DFT results

| Formula | Case | Method | Remark | Minimum adsorbate–surface H–Ti distance [angstrom] | Minimum adsorbate–surface H–Al distance [angstrom] |
|---|---|---|---|---|---|
| atomic H adsorbed on Al-terminated γ-TiAl(110) precovered with 7.3 Br per nm² | 1.37 nm² cell | rev-vdW-DF2 | the surface itself rearranges; an adsorbed state may be short-lived; the layer has a lower arrangement that the search missed; may include a further rebuilding of the surface | 1.87 | 1.88 |